{"formula": "Cu", "sg": "No. 225", "case": "(301) surface, vicinal to (100), no surface reconstruction", "xc": "r²SCAN+rVV10 on rescaled PBEsol geometries", "remark": "not checked against measurements", "work function [eV]": 4.5, "lab value": "Cu (Fm-3m): work function = 4.7 eV (photoelectric)"}
{"formula": "NbAl3", "sg": "I4/mmm", "case": "(101) surface, outer planes as cut: Al/Nb/Al/Al at depths of 0.0/0.9/1.8/2.6 Å, axes: 3.8 × 3.8 × 8.6 Å", "xc": "optB88-vdW//rev-vdW-DF2", "remark": "not checked against measurements", "work function [eV]": 4.5}
{"formula": "Si2Ti", "sg": "No. 70", "case": "(113) surface, outer planes as cut: Si/Si/Si/Si at depths of 0.0/0.6/0.8/1.4 Å, axes: 4.8 × 8.3 × 8.5 Å", "xc": "r²SCAN+rVV10//rev-vdW-DF2", "remark": "not checked against measurements", "work function [eV]": 4.9, "lab value": "Si2Ti (Fddd): work function = 3.95 eV"}
{"formula": "Pd2Si", "sg": "No. 189", "case": "(10-10) surface, outer planes as cut: Pd/Si/Pd/Pd at depths of 0.0/0.4/0.7/1.9 Å", "xc": "r²SCAN+rVV10//rev-vdW-DF2", "remark": "not checked against measurements", "work function [eV]": 4.7, "lab value": "Pd2Si (P-62m): work function = 5.1 eV"}
{"formula": "Ru(0001) with 25% of its top-layer atoms replaced by Mg", "xc": "RPBE", "remark": "the added element's arrangement is assumed", "work function [eV]": 4.3}
{"formula": "TaSi2", "sg": "P6422", "case": "(10-10) surface, outer planes as cut: Si/Ta2/Si/Si2 at depths of 0.0/0.8/1.5/2.2 Å", "xc": "optB88-vdW//rev-vdW-DF2", "remark": "not checked against measurements", "work function [eV]": 4.6, "lab value": "TaSi2 (P6222): work function = 4.71 eV (298 K)"}
{"formula": "HfSi", "sg": "No. 62", "case": "(001) surface, outer planes as cut: Si/Hf/Hf/Si at depths of 0.0/0.1/1.4/1.5 Å, axes: 6.9 × 3.8 × 5.2 Å", "xc": "RPBE//rev-vdW-DF2", "remark": "not checked against measurements", "work function [eV]": 3.9}
{"formula": "NiSi", "sg": "No. 62", "case": "(110) surface, outer planes as cut: Ni2/Si/Si/Ni at depths of 0.0/0.5/0.9/1.4 Å, axes: 5.2 × 3.4 × 5.6 Å", "xc": "optB88-vdW//rev-vdW-DF2", "remark": "not checked against measurements", "work function [eV]": 4.8, "lab value": "NiSi (Pnma): work function = 4.82 eV"}